Rh6SnSb in Fm-3m was studied in LAK, where its density of states within about 0.4 eV of the Fermi level equals 0.810 states/eV per atom.
Within SG4, the point defect Pt<sub>Au</sub> in Ba<sub>2</sub>Au in I4<sub>1</sub>/amd (1/8 substitution) is found to have a density of states within about 0.4 eV of the Fermi level of 0.819 states/eV per atom.